{"compound": "rutile germanium oxide", "space_group": "P42/mnm", "system": "Si_Ge–As_Ge pair, charge 0, spin 1/2, about C2v symmetry, nucleus: Ge with 6 O at 1.86 to 1.91 Å, 3.48 Å from the atom with the most spin, mean of 2 alike", "method": "PBEsol on HSE06 geometries", "remark": "this charge is never the stable one", "germanium-73 quadrupole coupling constant (QCC) [MHz]": 16.3, "integrated spin magnetization in the atom's Voronoi volume [electrons]": 0.007}